Computed values

LAK ΔSCF on r2SCAN geometries run on glassy InGaZnO4, hydroxyl's O at interstitial H (charge +1) (remark: a learned potential made the glass; without the cell's charged background, about 0.2 eV higher per unit of positive charge; some sites aren't minima in HSE06; some sites include a lasting rearrangement of the glass) finished: relative O 1s binding energy (O mean in the defect-free film set to zero), mean across the 4 sites with 2 In + 1 Zn coordination = 1.45 eV, site-averaged O 1s CLS in 3-fold indium coordination (3 sites, site BE minus mean O BE in the defect-free film) = 1.74 eV, relative O 1s binding energy (O mean in the defect-free film set to zero), mean across the 8 sites with 1 In + 1 Ga coordination = 1.35 eV, O 1s BE shift vs. the defect-free film's O mean (average of the 8 sites with 1 In, 1 Ga, and 1 Zn nearest neighbors) = 1.71 eV, relative O 1s binding energy (O mean in the defect-free film set to zero), mean across the 4 sites with 1 In + 1 Zn coordination = 1.20 eV, relative O 1s binding energy (O mean in the defect-free film set to zero), mean across the 11 sites with 1 In + 2 Zn coordination = 1.47 eV